Simulation summary

YAg40Sb7S32 (Cm) by r2SCANh → bandgap calculated with spin–orbit coupling (SOC) 1.47 eV, crystal density 6.10 g/cm³, energy relative to the most stable decomposition products 25 meV/atom
Zr4BC3 (Pm-3m) by r2SCAN meta-GGA → magnetic moment 0.00 Bohr magnetons per atom
Sc5HfN6 (C2/m) by r2SCAN meta-GGA → γ (most stable face and termination) 1.44 J m-2, work function of the most stable termination of the lowest-energy surface 2.42 eV
Na2ZnSiO4 (Pc) by r2SCAN meta-GGA → shear elastic modulus 35 GPa, Young's modulus (Y) 91 GPa
(11-2)-oriented Pd13Ga5 surface (C2/m) by RPBE → hydrogen adsorption energy calculated with the RPBE functional -0.36 eV, sulfur adsorption energy calculated with the RPBE functional -1.162 eV, RPBE adsorption energy of H relative to that of S 0.80 eV
BaIn2Te4 (I422) by r2SCAN+rVV10 → shear elastic modulus 16 GPa, Young's modulus (Y) 39 GPa
Pd4Ag3 (C2/m), slab: large by r2SCAN meta-GGA (remark: −1.79 eV and −1.35 eV on other faces) → adsorption energy E_ads of S at the r2SCAN level -1.669 eV
alacranite (As8S9) (P2/c), Sb on S's site by r2SCAN+rVV10, against HSE06's band edges → donor depth below Ec 1.47 eV, acceptor charge transition level referenced to the VBM 1.70 eV, trap depth of the deepest defect level, relative to the nearest band edge 0.93 eV, defect PL peak position 1.50 eV, classical barrier for nonradiative carrier capture 2.74 eV
(112)-oriented VCo2B4 surface (Immm) by r2SCAN meta-GGA (remark: on (112), O next to V, H to B, Co and V) → Ea(H2O* dissociation, r2SCAN) 0.95 eV, dissociative adsorption barrier of gas-phase H2O (r2SCAN) 0.21 eV, adsorption energy ΔE_ads of H2O dissociated into neighboring fragments, calculated with r2SCAN -0.50 eV, ETS for H2O dissociation in r2SCAN 0.21 eV
Mg4TeSe2S (P-4m2) by r2SCAN+rVV10 → V/N 26.8 Å³/atom
CuIn2AsSe2 (I-4m2) by r2SCAN+rVV10 → crystal density 5.71 g/cm³, energy relative to the most stable decomposition products 9 meV/atom, energy of cohesion 3.45 eV/atom
BiIn(BO3)2 (C2) by the study of doping limits (r2SCAN, against HSE06's band edges) → n-type doping limit below the CBM 0.91 eV
KHg(OCN)3 (Pnma) by HSE06 hybrid DFT → theoretical electronic band gap 4.78 eV
Ga16Ge7CS8 (I-4) by r2SCANh → V/N 21.1 Å³/atom
Mg4PtCu (I422) by r2SCAN meta-GGA → crystal density 5.45 g/cm³, energy relative to the most stable decomposition products 23 meV/atom, energy of cohesion 3.17 eV/atom, total DOS at the Fermi energy 0.36 per eV per atom
(20-1)-oriented Hf2CoAs surface (P21/m) by r2SCAN meta-GGA → vacuum work function 3.82 eV
bcc Ta, without spin polarization by r2SCAN+rVV10 → crystal density 16.80 g/cm³, energy of cohesion 8.34 eV/atom, total DOS at the Fermi energy 1.211 per eV per atom [experimental value: Ta (bcc, Im-3m): cohesive energy 8.1 eV per atom; Ta (cubic, Im-3m): density 16.6 g/cm³]
Ga4SiO8 (C2/m), Si-site Ti by the study of a defect (r2SCAN, against HSE06's band edges, with one trapped carrier's self-interaction removed) → defect formation energy for a midgap Fermi level, minimized over the allowed atomic chemical potentials -0.42 eV
(001)-oriented Sr2GaTaO6 surface (I4/m) by r2SCAN meta-GGA → E_surf 1.33 J m-2
MgNi2O3(O2) (Cmcm), neutral O-site vacancy by r2SCAN meta-GGA → ΔM_tot per vacancy 0.39 μB
Zr2Zn2Al (Cmmm) by r2SCAN meta-GGA → magnetic moment 0.00 Bohr magnetons per atom
alpha-Bi2Mo3O12, Bi-site Ga by r2SCAN, against HSE06's band edges → acceptor charge transition level referenced to the VBM 3.29 eV, trap depth of the deepest defect level, relative to the nearest band edge 0.39 eV
Ba5Nb3O12F (P63/m), element: O by r2SCAN, initial state alone → mean initial-state O 1s core-level binding energy 525.88 eV, range of initial-state O 1s binding energies across sites 0.13 eV
(111)-oriented CoGa2 surface (P4/mmm) by r2SCAN meta-GGA → E_surf 1.30 J m-2
GaAlO3 (Pna21) by r2SCAN meta-GGA → magnetic moment 0.00 Bohr magnetons per atom
(33-1)-oriented Zn3SeS2 surface (Cc) by r2SCAN+rVV10 → E_surf 0.64 J m-2
Li2ReBr6 (P-31m) by HSE06 hybrid DFT → theoretical electronic band gap 2.69 eV
HfSn7O8(SO4)8 (P-1) by r2SCANh → V/N 13.2 Å³/atom
B33 ZrNi by r2SCAN meta-GGA → magnetic moment 0.00 Bohr magnetons per atom
luzonite-type Ga3AlAs4, start: r²SCAN by GW (G0W0@r2SCAN) → theoretical electronic band gap 1.82 eV [experimental value: Ga0.75Al0.25As (alloy, F-43m): band gap 1.81 eV (film, 300 K, direct, reflectivity)]
Ba16Ag8Sc7GaO32 (I4/mmm) by HSE06 hybrid DFT → bandgap calculated with spin–orbit coupling (SOC) 3.14 eV
Nb3W2B6 (Cmmm) by r2SCAN meta-GGA → theoretical electronic band gap 0.00 eV